Simulation summary

[PET-OMat-S (machine-learned potential)] Ti₄AlAsN₂ [P6̄m2, hexagonal], neutral Al-on-Ti antisite (site 1 of 2), 32-atom cell, chemical potentials of the pure elements: E_form = 2.37 eV
[SOGGA] Nb₂MoRu [P4/mmm, tetragonal], neutral Nb vacancy, 32-atom cell, chemical potentials of the pure elements (remark: doubtful: it includes the strain energy of another functional's geometry): E_form = 4.22 eV
[optB88-vdW] ordered W₀.₅Mo₀.₅S₀.₅Se₁.₅ [P6̄m2, hexagonal], neutral Se-on-W antisite (next to 6 S), 36-atom cell, chemical potentials of the pure elements (remark: doubtful: it includes the strain energy of another functional's geometry): E_form = 5.47 eV
[PET-OMat-S (machine-learned potential)] PdRh2Se4 [I41/amd], neutral Pd vacancy, 28-atom cell, from the pure elements: E_form = 0.88 eV
[r2SCAN] Sc₂IrInO₈ [Cmmm, orthorhombic], neutral Li interstitial, 24-atom cell, chemical potentials of the pure elements: E_form = -3.32 eV
[r2SCAN+SOC] Ca2Pd2Cu [Immm], neutral Pd-on-Cu antisite, 30-atom cell, from the pure elements (remark: doubtful: it includes the strain energy of another functional's geometry): E_form = -0.55 eV
[PBEsol+D3(BJ)] ordered Sn₀.₅Ge₀.₅SSe [P3m1, trigonal], neutral Ge self-interstitial, 24-atom cell, chemical potentials of the pure elements (remark: doubtful: it includes the strain energy of another functional's geometry): E_form = -0.66 eV
[PET-OMat-S (machine-learned potential)] Sc6InGa5 [Immm], neutral Sc vacancy (next to 6 Ga, 2 In and 6 Sc), 24-atom cell, from the pure elements: E_form = 0.96 eV
[PBEsol] MnRuIrGa [R3m, rhombohedral], neutral Ir-on-Ga antisite, 32-atom cell, chemical potentials of the pure elements: E_form = 2.46 eV
[r2SCAN] YZr₃Al₈ [P3m1, trigonal], neutral Zr-on-Al antisite (site 1 of 4), 36-atom cell, chemical potentials of the pure elements: E_form = 1.15 eV
[r2SCAN] Ag2PbSnCl6 [R3], neutral Ag-on-Cl antisite (site 2 of 2), 30-atom cell, from the pure elements: E_form = 3.19 eV
[PBEsol] ordered In₁.₅Al₁.₅NAs₂ [P3m1, trigonal], neutral In vacancy (next to 4 As), 36-atom cell, chemical potentials of the pure elements: E_form = 1.36 eV
[PBEsol] BaOsFeO₆ [P312, trigonal], neutral F interstitial, 27-atom cell, chemical potentials of the pure elements (remark: doubtful): E_form = -1.18 eV
[vdW-DF-C09] SrPdMnGe₂ [I4̄m2, tetragonal], neutral Pd vacancy, 25-atom cell, chemical potentials of the pure elements (remark: doubtful: it includes the strain energy of another functional's geometry): E_form = 2.00 eV
[rVV10] TaPtSe2Te2 [P-3m1], neutral Se vacancy, 24-atom cell, from the pure elements: E_form = 1.75 eV
[r2SCAN] ordered Cd₀.₅Hg₀.₅Te [P3m1, trigonal], neutral Te vacancy (site 2 of 6), 36-atom cell, chemical potentials of the pure elements: E_form = 3.15 eV